DFT results

| crystal | space group | case | theory | result |
|---|---|---|---|---|
| TiNbC | P-3m1 | ordered, space group P-3m1, 25% unlike pairs | vdW-DF-cx | mean density of states in a window of roughly ±0.4 eV centred on E_F 0.778 states/eV per atom |
| Cr4Al11 | P-1 | - | DFT (r2SCAN) | mean density of states in a window of roughly ±0.4 eV centred on E_F 0.367 states/eV per atom; degree of spin polarisation around E_F -51.34 %; maximum local spin moment 2.201 μB |
| Ta2MnPt9 | P4/mmm | - | DFT (r2SCAN) | mean density of states in a window of roughly ±0.4 eV centred on E_F 0.330 states/eV per atom; degree of spin polarisation around E_F -1.13 %; G_Hill 114.2 GPa; E_VRH 298.1 GPa; C11 380.9 GPa; C12 195.2 GPa |
| Ru3GaGe2 | P6/mmm | P6/mmm order with 60% unlike pairs | r2SCAN+SOC | mean density of states in a window of roughly ±0.4 eV centred on E_F 0.948 states/eV per atom |